When the band of the O-H stretch of hydrogen-bonded OH bonded to Si (one mode per cell) at the reacting site before the step O-H* + O-Hf(NEtMe)3* → (O)2Hf(NEtMe)2* + HNEtMe (earlier: Hf(NEtMe)4 binds at O-H and loses NEtMe as HNEtMe) on amorphous SiO2 surface with 4.1 OH groups per nm² (1.5 nm² per periodic cell) is calculated with PBEsol (remark: one small patch, and a learned potential made the glass), the mean length of the stretching bonds is 1.019 Å.

We ran rev-vdW-DF2 on the band of the Si-Cl stretch of Cl bonded to Si (one mode per cell) at the reacting site before the step H(g) + Cl* → HCl(g) (at a surface Si atom) on Cl-covered Si(110) (1.3 nm² cell) and found that its mean length of the stretching bonds is 2.062 Å.

When the band of the C-H stretch of CH3 bonded to N (mixed with the symmetric C-H stretch of CH2 bonded to C and N; the 4th highest in wavenumber of 4 such; 2 modes per cell) at the reacting site after the step N-H* + Hf(NEtMe)4 → N-Hf(NEtMe)3* + HNEtMe on β-Si3N4(0001) with 6.0 NH2 and 6.0 NH per nm² (1.5 nm² cell) is calculated with r2SCAN+rVV10 (remark: the product may have lower forms), the mean length of the stretching bonds is 1.105 Å, the Cartesian force constant between the bond's two atoms (along the bond) is 26.3 eV/Å² and the share of the named motion in the band is 77 %.

When the band of the O-H stretch of OH bonded to two Al (the higher in wavenumber of 2 such; 3 modes per cell) at the reacting site after the step O-H* + O-HfCl3* → (O)2HfCl2* + HCl (earlier: HfCl4 binds at O-H and loses Cl as HCl) on surface-hydroxylated α-Al2O3(0001) with bridge-bonded OH at an areal density of 15.3 nm⁻² (1.4 nm² per periodic cell) is calculated with r2SCAN+rVV10 (remark: the product may have lower forms), the mean length of the stretching bonds is 0.959 Å and the Cartesian force constant between the bond's two atoms (along the bond) is 50.6 eV/Å².